Calculated properties

* N-for-O substitution in amorphous In-Zn oxide with 5 In to every 1 Zn, charge state q = 0, N with In neighbors at 2.09 Å, 2.13 Å and 2.13 Å: r2SCAN (remark: a learned potential made the glass) Bader charge on that N atom -1.12 e